Relaxed structures from a DFT study of the aqueous cleavage of the Si-Si bond of SiH2(SiH3)-SiH3 (a cluster model of silicon) by water; 4 further explicit waters

They can include metastable forms and fragments. Learned potentials proposed many of the starting structures.

The reactants' complex (18 H, 5 O and 3 Si atoms, singlet), relaxed in B3LYP-D4 in a continuum of water:
26
pbc="F F F"
Si 1.079 2.623 -0.79
Si 1.81 0.409 -0.516
Si 1.692 -0.753 -2.552
O -2.05 -0.021 -1.024
O -0.365 0.34 3.042
O -0.416 -2.293 2.315
O -1.968 1.555 1.197
O -0.969 -2.429 -0.356
H 0.983 3.329 0.515
H -0.253 2.655 -1.447
H 2.04 3.361 -1.652
H 0.989 -0.28 0.51
H 3.222 0.421 -0.041
H 2.066 -2.182 -2.384
H 0.316 -0.685 -3.11
H 2.623 -0.139 -3.536
H -2.013 0.576 -0.232
H -1.581 0.455 -1.725
H -0.333 -0.616 2.779
H 0.541 0.662 2.92
H -0.604 -2.364 1.344
H 0.442 -2.728 2.437
H -2.842 1.624 1.609
H -1.394 1.126 1.882
H -1.358 -1.558 -0.631
H -1.655 -3.085 -0.554

The products' complex (18 H, 5 O and 3 Si atoms, singlet), relaxed in B3LYP-D4 in a continuum of water:
26
pbc="F F F"
Si 1.884 1.096 2.822
Si 1.352 -1.069 2.062
Si 1.295 1.327 -1.344
O -2.06 -1.284 -2.74
O -0.006 -2.49 -1.397
O -2.817 0.939 -1.357
O -1.908 0.557 1.17
O 0.167 -1.05 0.902
H 2.707 1.846 1.838
H 0.639 1.869 3.078
H 2.648 1.002 4.097
H 2.531 -1.727 1.445
H 0.927 -1.894 3.229
H 2.363 0.427 -0.846
H 0.352 0.568 -2.197
H 1.914 2.411 -2.148
H -2.771 -1.939 -2.808
H -1.324 -1.748 -2.264
H 0.818 -2.351 -1.887
H 0.102 -1.97 -0.562
H -2.539 0.141 -1.877
H -2.379 1.687 -1.791
H -1.605 1.411 1.515
H -0.621 -0.437 1.012
H -2.238 0.748 0.252
H 0.57 1.929 -0.202

An intermediate (18 H, 5 O and 3 Si atoms, singlet), relaxed in B3LYP-D4 in a continuum of water:
26
pbc="F F F"
Si 1.251 2.77 0.148
Si 1.06 1.837 -2.003
Si 2.065 -1.081 0.671
O -1.673 -0.666 -1.592
O -1.459 -2.841 -0.25
O -2.485 0.642 0.457
O -1.289 -1.278 2.022
O 0.727 0.2 -1.927
H 0.088 2.37 0.986
H 1.255 4.256 0.043
H 2.499 2.355 0.839
H 2.304 2.077 -2.784
H -0.073 2.461 -2.733
H 3.472 -0.763 1.153
H 2.091 -2.586 0.9
H 1.34 -0.702 1.966
H -0.728 -0.323 -1.785
H -1.564 -1.587 -1.145
H -1.382 -2.418 0.64
H -0.616 -3.3 -0.389
H -2.033 -0.069 -0.833
H -2.088 0.044 1.137
H -0.339 -1.066 2.136
H -1.602 -1.546 2.901
H -2.029 1.492 0.566
H 1.206 -0.278 -1.125
